Formula & Symmetry & System & Method & Remark & Result \\
\hline
lithium titanium palladium oxide LiTi$_{3}$Pd$_{2}$O & Fd-3m & - & r2SCAN & - & r.m.s. velocity on the Fermi surface 1.44 10⁵ m/s; plasma frequency along the a axis 1.82 eV; ω$_{p}$,b 1.82 eV; c-axis plasma frequency 1.82 eV \\
scandium tin sulfide ScSnS$_{3}$ & C2/m & - & r2SCAN, without spin-orbit coupling, averaged at 300 K, over all directions & - & average hole effective mass 0.66 m_e \\
nickel manganese fluoride NiMnF$_{6}$ & R-3 & temperature: 300 & Boltzmann equation in r2SCAN+U & without scattering by spins & average κ$_{lat}$ (r2SCAN+U, 300 K) 9.70 W/(m K); smallest principal value of the lattice thermal conductivity tensor at 300 K from the Boltzmann transport equation with r²SCAN+U 8.48 W/(m K); ratio of κ$_{ph}$ along the most conductive direction to that along the least conductive (300 K, Boltzmann equation, r²SCAN+U) 1.42 \\
Cr$_{2}$SiO$_{5}$ & P-1 & - & r2SCAN & - & computed energy band gap 2.44 eV \\
HgPb intermetallic & P6$_{3}$/mmc & - & r2SCAN & - & rigidity modulus 4 GPa; Young's modulus (Y) 12 GPa \\
Mo$_{2}$Tc intermetallic & P-3m1 & - & r2SCAN+rVV10 & - & calculated density 10.63 g/cm3; E$_{compound}$ − E$_{competing}$ phases 63 meV/atom; crystal binding energy relative to isolated atoms 6.16 eV/atom; Fermi-level density of states 0.93 per eV per atom \\
zinc scandium oxide ZnSc$_{2}$O$_{4}$ & Fd-3m & - & DD-r2SCANH with spin-orbit coupling & - & computed energy band gap 5.95 eV \\
Cs$_{2}$TlSbTe$_{3}$ & P2$_{1}$3 & - & HSE06 & - & V/N 46.2 Å3/atom \\
cesium vanadium selenide Cs$_{4}$VSe$_{4}$ & P-42$_{1}$c & - & r2SCAN & the magnetic order is undecided & highest magnetic moment on any atom 1.01 μ_B; net magnetization 0.03 T; energy by which FM order is favored over the best competing order 1 meV per magnetic atom \\
chromium oxide CrO$_{2}$ & Cmcm & double counting: following, bands: r2scan, kelvin: 600, wavelength: 633 & r2SCAN+DMFT at 600 K with no U on the anions, paramagnetic, from the conductivity under 0.5 eV & as a metal, which may be false & plasma energy from the DMFT conductivity integrated up to 0.5 eV 1.87 eV \\
KBa$_{2}$Sb$_{2}$O$_{7}$ & I4/mmm & - & r2SCAN & - & K$_{0}$ 115 GPa \\
Be$_{3}$SiAs$_{2}$Te$_{2}$ & P-4m2 & start: r²SCAN & G₀W₀@r2SCAN & - & minimum direct band gap E$_{g}$ (G0W0 on r2SCAN) 1.90 eV; E$_{g}$,dir − E$_{g}$ (G0W0 on r2SCAN) 0.02 eV \\
potassium oxide K$_{6}$O & P-3m1 & - & r2SCAN & - & V/N 48.9 Å3/atom \\
CuBe2BS4 & I-42m & temperature: 300 & Boltzmann equation in r2SCAN & - & average κ$_{L}$ (r2SCAN, 300 K) 21.7 W/(m K); lowest directional κ$_{L}$ at 300 K (r2SCAN, phonon BTE) 21.33 W/(m K); max/min LTC anisotropy at 300 K (DFT-r2SCAN + BTE) 1.06; mean fractional phonon linewidth at T = 300 K from r²SCAN Boltzmann transport calculations 0.83 %; ratio of coherence conductivity κ$_{c}$ to total lattice thermal conductivity κ$_{L}$ at 300 K (BTE with the r2SCAN functional) 0.87 % \\
Li$_{5}$SrMgBi$_{2}$Sb & R3m & - & HSE06+D3 & - & computed energy band gap 0.88 eV \\
TiTaIrPtGe2 & Pmm2 & temperature: 300 & r2SCAN & - & phonon thermal conductivity κ$_{ph}$ in the direction where it is highest, from the Boltzmann equation with r2SCAN at 300 K 24.30 W/(m K); directionally averaged lattice thermal conductivity κ$_{l}$ at 300 K for a monoisotopic composition (Peierls–Boltzmann equation, r2SCAN) 23.51 W/(m K); four-phonon contribution to the total scattering rate of heat-carrying phonons at 300 K (BTE, r2SCAN) 2.8 %; Λ at κ$_{cum}$/κ$_{L}$ = 0.5 (r2SCAN phonon BTE, 300 K) 107.8 nm; κ$_{ph}$,a (300 K, r2SCAN BTE) 24.02 W/(m K); κ$_{lat}$,b (300 K, BTE, r2SCAN) 24.30 W/(m K) \\
ordered SiTe$_{0.5}$S$_{1.5}$ & C2 & temperature: 300 & r2SCAN+rVV10 & - & phonon thermal conductivity κ$_{ph}$ in the direction where it is highest, from the Boltzmann equation with r2SCAN at 300 K 10.63 W/(m K); directionally averaged lattice thermal conductivity κ$_{l}$ at 300 K for a monoisotopic composition (Peierls–Boltzmann equation, r2SCAN) 8.42 W/(m K); four-phonon contribution to the total scattering rate of heat-carrying phonons at 300 K (BTE, r2SCAN) 7.8 %; Λ at κ$_{cum}$/κ$_{L}$ = 0.5 (r2SCAN phonon BTE, 300 K) 59.3 nm; κ$_{ph}$,a (300 K, r2SCAN BTE) 7.39 W/(m K); κ$_{lat}$,b (300 K, BTE, r2SCAN) 6.62 W/(m K) \\
RhTiSbO$_{6}$ & P4$_{2}$nm & - & r2SCAN & - & orientationally averaged coefficient of linear thermal expansion α$_{L}$ at 300 K from fully quasiharmonic r²SCAN calculations 3.9 ×10⁻⁶ K⁻¹; percentage of the positive CTE contribution offset by negative-Grüneisen modes at 300 K (r2SCAN) 6 %; r2SCAN lattice thermal conductivity to linear CTE ratio κ$_{L}$/α at 300 K 5.38 MW/m \\
mercury telluride HgTe$_{6}$ & C2 & temperature: 300, carriers: electrons, doping: 19 & phonons at Γ and the response to a field (r2SCAN+rVV10) & - & zero-frequency dielectric constant ε(0) given to AMSET 43.1; effective polar phonon energy 11 meV \\
K8Pd6Se13 & R-3m & - & r2SCAN & - & calculated density 4.41 g/cm3; E$_{compound}$ − E$_{competing}$ phases 62 meV/atom; crystal binding energy relative to isolated atoms 3.20 eV/atom \\
cubic perovskite SrFeO3 & Pm-3m & - & r2SCAN & - & rigidity modulus 105 GPa; Young's modulus (Y) 257 GPa \\
rubidium molybdenum oxide Rb$_{2}$MoO$_{4}$ & C2/m & (11-1) facet & r2SCAN & - & surface energy 0.25 J/m^2 \\
vanadium telluride VTe$_{3}$ & Cmcm & - & r2SCAN+rVV10 & - & calculated density 7.14 g/cm3; E$_{compound}$ − E$_{competing}$ phases 162 meV/atom; crystal binding energy relative to isolated atoms 3.36 eV/atom; Fermi-level density of states 0.38 per eV per atom \\
YTcRu intermetallic & Imma & (211) facet & r2SCAN & - & work function 3.54 eV \\